Al4 Co2 Pt1 (Cm, #8) by DFT-r2SCAN => energy of formation -0.5 eV/atom